HI surface species on a Ni₂Al₃(101̄1) slab with aluminum termination
functional: rev-vdW-DF2
remark: some starts fell apart, so it may be short-lived
ΔZPE_ads: 0.01 eV
Bader net charge Q_ads: -0.21 e
adsorbate-induced work function change, one adsorbate per 1.21 nm²: -0.09 eV
highest harmonic wavenumber of the adsorbate: 1661 cm^-1

Cu(hfac)(vtms) adsorbed on Al/Cu-terminated η2-CuAl(001) (axes b < c < a), hfac: hexafluoroacetylacetonate, vtms: vinyltrimethylsilane, SiC5H12
functional: rev-vdW-DF2
ΔZPE_ads: -0.06 eV
Bader net charge Q_ads: -2.17 e
adsorbate-induced work function change, one adsorbate per 1.48 nm²: 0.17 eV
highest harmonic wavenumber of the adsorbate: 3097 cm^-1

CH3CHCH2 adsorbed on Si/Ti-terminated Ti5Si3(0001)
functional: rev-vdW-DF2
remark: the program warned about an electronic state
ΔZPE_ads: -0.02 eV
Bader net charge Q_ads: -0.88 e
adsorbate-induced work function change, one adsorbate per 1.44 nm²: -0.13 eV
highest harmonic wavenumber of the adsorbate: 2992 cm^-1

Al(N(CH3)2)2(EtCp) adsorbed on Al-terminated NiAl(100)
functional: rev-vdW-DF2
remark: an adsorbate's ring lies on the surface, and has nearly left its metal; some starts fell apart, so it may be short-lived
ΔZPE_ads: 0 eV
Bader net charge Q_ads: -2.96 e
adsorbate-induced work function change, one adsorbate per 1.49 nm²: -0.62 eV
highest harmonic wavenumber of the adsorbate: 3039 cm^-1

NH3 adsorbed on Al/Ru-terminated RuAl(110)
functional: rev-vdW-DF2
ΔZPE_ads: 0.11 eV
Bader net charge Q_ads: 0.12 e
adsorbate-induced work function change, one adsorbate per 1.01 nm²: -0.85 eV
highest harmonic wavenumber of the adsorbate: 3462 cm^-1